At the HSE06@PBE level, a (110) slab of AlP (slab thickness of about 10 Å) shows a calculated minimum direct energy gap of 2.008 eV.